First-principles data

compound; space group; case; method; substitution energy E_sub [eV]
Ba4Ge2O; P21/m, monoclinic; aluminum on the germanium site (Al(Ge)) (site 1 of 2), 1 in 8; r2SCAN; 1.21